First-principles data

SrAg2TeS [Cmcm]; PET-MAD-S 1.6+D3(BJ) (machine-learned potential); volume: 25.2 Å³/atom
Cd<sub>2</sub>HgSTe<sub>2</sub> [I-4m2]; DFT-r2SCAN; volume: 31.8 Å³/atom
AlGaP<sub>2</sub>Te<sub>4</sub>Se<sub>4</sub> [P1]; DFT-PBEsol; volume: 28.2 Å³/atom
ZrCuSiAs [P4/nmm]; SOGGA; volume: 15.6 Å³/atom